| Formula | Symmetry | System | Theory | Result | measured |
|---|---|---|---|---|---|
| Al4 Sc1 Y5 | P4/mmm, no. 123 | - | r2SCAN meta-GGA | a 3.619 angstrom; unit cell dimension c 18.76 angstrom | - |
| S7 Ta2 Te1 W2 | P3m1, no. 156 | - | r2SCAN+D3(BJ) | a 3.287 angstrom; unit cell dimension c 25.08 angstrom | - |
| Mg1 O2 Zn1 | C222, no. 21 | - | HSE06 hybrid DFT | a 4.539 angstrom; length of lattice vector b 13.76 angstrom; unit cell dimension c 4.563 angstrom | - |
| In11 Ti5 | P4mm, no. 99 | tin on the indium site (site 1 of 7), 1 out of 22 | r2SCAN meta-GGA | a 4.244 angstrom; unit cell dimension c 18.21 angstrom; ⟨d<sub>NN</sub>⟩ (dopant site, 12-fold coordination) 3.130 angstrom; change in cell volume per atom 0.187 % | - |
| Mg5YPt | Cmcm | Ni substituting for Pt, 1 in 6 | r2SCAN meta-GGA | a 4.280 angstrom; length of lattice vector b 10.05 angstrom; unit cell dimension c 14.26 angstrom; ⟨d<sub>NN</sub>⟩ (dopant site, 9-fold coordination) 2.805 angstrom; change in cell volume per atom -0.489 % | - |
| Fe3 N1 Ni1 | Pm-3m, no. 221 | palladium on the nickel site, 1 out of 8 | DFT (PBEsol) | a 3.700 angstrom; ⟨d<sub>NN</sub>⟩ (dopant site, 12-fold coordination) 2.707 angstrom; change in cell volume per atom 0.007 % | - |
| Cd2 S5 Zn3 | Cm, no. 8 | - | r2SCAN meta-GGA | a 6.805 angstrom; length of lattice vector b 19.90 angstrom; unit cell dimension c 3.922 angstrom | - |
| Ge1 O8 Sc1 Si1 Ta1 | I-4m2, no. 119 | zirconium on the tantalum site, 1 out of 4 | r2SCAN meta-GGA | a 6.587 angstrom; unit cell dimension c 6.082 angstrom; ⟨d<sub>NN</sub>⟩ (dopant site, 8-fold coordination) 2.218 angstrom; change in cell volume per atom 1.411 % | - |
| TiVMo2N4 | P-6m2 | - | r2SCAN meta-GGA | a 2.815 angstrom; unit cell dimension c 11.08 angstrom; mass per unit volume 7.575 g cm⁻³; mean nearest-neighbour distance 2.111 angstrom; shortest nearest-neighbor distance 2.063 angstrom | - |
| tungsten | - | substitutional tantalum, 1 out of 32 | r2SCAN meta-GGA | a 3.174 angstrom; ⟨d<sub>NN</sub>⟩ (dopant site, 8-fold coordination) 2.767 angstrom; change in cell volume per atom 0.334 % | - |
| N2 S1 Th2 | P-3m1, no. 164 | - | HSE06 hybrid DFT | a 4.002 angstrom; unit cell dimension c 6.922 angstrom; mass per unit volume 9.065 g cm⁻³; mean nearest-neighbour distance 2.501 angstrom; shortest nearest-neighbor distance 2.362 angstrom | a = 4.008, c = 6.92 Å (Ce2O2S type, X-ray diffraction), density = 9.04 g/cm³ (Ce2O2S type, X-ray density, X-ray diffraction) |
| Hf1 N4 Ti3 | I4/mmm, no. 139 | carbon on the nitrogen site (next to 1 Hf and 5 Ti), 1 out of 16 | r2SCAN meta-GGA | a 4.331 angstrom; unit cell dimension c 8.659 angstrom; ⟨d<sub>NN</sub>⟩ (dopant site, 6-fold coordination) 2.134 angstrom; change in cell volume per atom 0.413 % | - |
| Co3GaAl2In | C2/m | - | r2SCAN meta-GGA | a 5.796 angstrom; length of lattice vector b 8.274 angstrom; unit cell dimension c 4.884 angstrom; mass per unit volume 7.121 g cm⁻³; mean nearest-neighbour distance 2.454 angstrom; mean nearest-neighbour (NN) distance of indium for a coordination number of 6 2.527 angstrom | - |
| LaNi2SbN | Cmcm | - | r2SCAN meta-GGA | a 3.793 angstrom; length of lattice vector b 12.15 angstrom; unit cell dimension c 7.072 angstrom; mass per unit volume 7.992 g cm⁻³; mean nearest-neighbour distance 2.168 angstrom; mean nearest-neighbour (NN) distance of nitrogen for a coordination number of 2 1.887 angstrom | - |
| Au1 Ca2 Ge2 | C2/m, no. 12 | titanium on the calcium site (11-fold site), 1 out of 12 | r2SCAN meta-GGA | a 10.63 angstrom; length of lattice vector b 4.433 angstrom; unit cell dimension c 10.65 angstrom; ⟨d<sub>NN</sub>⟩ (dopant site, 11-fold coordination) 3.053 angstrom; change in cell volume per atom -2.128 % | - |
| CsYMnBr6 | P312 | Ba substituting for Cs, 1 in 6 | r2SCAN meta-GGA | a 7.122 angstrom; unit cell dimension c 7.919 angstrom; ⟨d<sub>NN</sub>⟩ (dopant site, 6-fold coordination) 3.331 angstrom; change in cell volume per atom -3.020 % | - |
| Ag1 In1 Zn4 | F-43m, no. 216 | - | r2SCAN meta-GGA | a 7.319 angstrom | - |
| B6 Ba2 O12 Pb1 | R-3, no. 148 | - | r2SCAN meta-GGA | a 7.230 angstrom; unit cell dimension c 18.67 angstrom | - |
| Ca1 Cu6 O8 | Fm-3m, no. 225 | lithium on the copper site, 1 out of 24 | r2SCAN meta-GGA | a 9.149 angstrom; ⟨d<sub>NN</sub>⟩ (dopant site, 4-fold coordination) 2.033 angstrom; change in cell volume per atom 0.021 % | - |
| Y2AgNi3Ge4 | C222 | Zn substituting for Ge (site 2 of 3), 1 in 12 | DFT (PBEsol) | a 5.754 angstrom; length of lattice vector b 5.770 angstrom; unit cell dimension c 9.807 angstrom; ⟨d<sub>NN</sub>⟩ (dopant site, 4-fold coordination) 2.395 angstrom; change in cell volume per atom -0.082 % | - |
| potassium dititanate | C2/m, no. 12 | sulfur on the oxygen site (next to 1 Ti), 1 out of 20 | r2SCAN meta-GGA | a 11.36 angstrom; length of lattice vector b 3.765 angstrom; unit cell dimension c 6.869 angstrom; mean nearest-neighbor distance d<sub>NN</sub> of the dopant site 2.194 angstrom; change in cell volume per atom 3.516 % | - |
| LiSnBr3 | P-1 | S substituting for Br (next to 1 Li), 1 in 18 | r2SCAN meta-GGA | a 4.453 angstrom; length of lattice vector b 6.920 angstrom; unit cell dimension c 10.05 angstrom; change in cell volume per atom -3.677 % | - |
| Ca1 N2 Sn1 | I-42d, no. 122 | - | r2SCAN meta-GGA | a 5.647 angstrom; unit cell dimension c 7.919 angstrom | - |
| Y3Cu2Ga7 | C2/m | - | r2SCAN meta-GGA | a 9.392 angstrom; length of lattice vector b 5.422 angstrom; unit cell dimension c 8.913 angstrom | - |